LAK with a full core hole on r2SCAN geometries gives an O atom (neighbours Ga at 1.86 Å (which has 4 O), Ga at 1.91 Å (5 O), Zn at 1.94 Å (4 O)) in amorphous Ga-Zn oxide (Ga:Zn = 1:2) (defect-free, quenched sample 6, 1 eV broadening, energy scale calibrated to ZnO's measured peak) (remark: such values missed their lab check; a learned potential made the glass) an E_onset (O K-edge, σ = 0.25 Mb) of 532.60 eV, an O K-edge XAS centroid (528–548 eV) of 538.64 eV, a location of the 1st of 2 maxima in the O K-edge absorption cross-section of 534.8 eV and an O K-edge absorption peak energy (2nd of 2 peaks) of 536.9 eV.

PBEsol on HSE06 geometries gives interstitial H (charge -1; 0.1 Å into the amorphous Si4O5N2 from the interface; nearest its centre are H at 0.0 Å, Si at 1.5 Å and O at 2.4 Å) in a stack of Si4O5N2 on Si(001) (remark: atoms' shifts narrowly missed their lab check; one small model of the interface) an initial-state O 1s BE shift due to the defect for the atom with the lower of 2 distinct values 3.1 Å from its center of -0.41 eV, a defect-induced initial-state O 1s binding-energy shift for one atom 3.1 Å from the defect center (higher-valued of 2 site types at that distance) of -0.32 eV, an initial-state Si 2p BE shift due to the defect for the atom with the lower of 2 distinct values 3.1 Å from its center of -0.67 eV, a defect-induced initial-state Si 2p binding-energy shift for one atom 3.1 Å from the defect center (higher-valued of 2 site types at that distance) of -0.22 eV, an initial-state O 1s BE shift due to the defect for the atom with the lower of 2 distinct values 3.2 Å from its center of -0.44 eV and a defect-induced initial-state O 1s binding-energy shift for one atom 3.2 Å from the defect center (higher-valued of 2 site types at that distance) of -0.27 eV.

r2SCAN+rVV10 on rev-vdW-DF2 geometries gives an ordered monolayer of C6H6O (R-OH → RO* + ½ H2, R = phenyl) on bare Mo(110) (remark: this kind of calculation missed its lab check; at one density or more, a ring has leant over, and binds through its carbons) a grafting density σ with minimum energy per molecule (σ = 3.58, 4.09 or 4.77) of 4.09 molecules/nm².

PBEsol on r2SCAN geometries gives Ti interstitial in a-LaAlO3 (mean over cells' lowest sites) (remark: not checked against measurements; a learned potential made the glass; charge or spin leaves the guest in some cells) a (2+/1+) thermodynamic transition level above the valence band edge of 3.22 eV.

ωB97M-V/SMD//B3LYP-D4 with no outer waters gives the aqueous conversion of [VO(C6H5O2)2(H2O)2]⁺ (distorted octahedral, singlet, ligand bound by 2 phenolic O and 1 phenolic OH, protonated at coordinated phenolic O and phenolic O) to [VO(C6H5O2)(C6H6O2)(OH)(H2O)2]⁺ (octahedral, singlet, ligand bound by 1 phenolic O and 1 phenolic OH, protonated at coordinated phenolic O and phenolic O ×2) (balanced by liquid water; ligand, in any protonation state: catecholate) (remark: not checked against measurements) a ΔG° at 25 °C of 25.1 kJ mol⁻¹.

r2SCAN+rVV10//rev-vdW-DF2 gives the reaction AlH2F* → AlH2* + F* on Al-terminated NiAl(100) (remark: this method puts whole depositions too far uphill) a reaction energy at infinite separation of the adsorbed species of -0.10 eV.

r2SCAN+rVV10 predicts that the reaction TiCl3* → TiCl2* + Cl* (further dissociation; following TiCl4 → TiCl3* + Cl*; the grafted Ti is bonded to three Al of the surface) on unpassivated Al(111) surface (1.10 nm² cell) (remark: not checked against measurements) has a Δ_rE of 0.47 eV.

harmonic transition-state theory on optB88-vdW//rev-vdW-DF2 gives the reaction Hf(NH2)Cp2* → HfCp2* + NH2* on Hf/N-terminated HfN(100) (remark: the same calculation in rev-vdW-DF2 missed its lab check on barriers) a log10 of the forward rate constant in s⁻¹ at 200 °C of -0.2, a log10 of the forward rate constant in s⁻¹ at 300 °C of 2.1, a log10 of the forward rate constant in s⁻¹ at 400 °C of 3.7 and a base-10 logarithm of the per-site reverse rate constant in s⁻¹ at 300 °C and unit coverages of 7.8.